Calculated properties

Ir₄Mg₃Ge₄ [Immm]; DFT-r2SCAN; interband imaginary permittivity ε″ at 0.5 eV: 59; interband imaginary permittivity ε″ at 0.75 eV: 39; interband imaginary permittivity ε″ at 1 eV: 25; interband imaginary permittivity ε″ at 1.25 eV: 21; interband imaginary permittivity ε″ at 1.5 eV: 19; interband imaginary permittivity ε″ at 2 eV: 16